Crystal  Symmetry  Method  Result
MnAl2  Cmcm  r2SCAN meta-GGA  width of the hyperbolic frequency range 0.00 eV; interband ε<sub>2</sub> averaged over 800–2500 nm 41
Heusler ErInPd<sub>2</sub>  -  r2SCAN meta-GGA  5p-projected electron count per In site in the occupied bands 2.3; mean energy of the filled indium 5p states measured from the Fermi level -2.78 eV
Pd<sub>6</sub>SnTi  P4/mmm  r2SCAN meta-GGA  ratio of absorption cross-section to particle volume for a small sphere suspended in water at wavelengths of 400 to 700 nm 10 μm²/μm³; ratio of absorption cross-section to particle volume for a small sphere suspended in water at wavelengths of 700 to 1350 nm 2.8 μm²/μm³
AlCa<sub>2</sub>Cu<sub>7</sub>  P-4m2  r2SCAN meta-GGA  ε<sub>2</sub>^inter(0.5 eV) 115; ε<sub>2</sub>^inter(0.75 eV) 50; ε<sub>2</sub>^inter(1 eV) 39; ε<sub>2</sub>^inter(1.25 eV) 19; ε<sub>2</sub>^inter(1.5 eV) 16; ε<sub>2</sub>^inter(2 eV) 7.5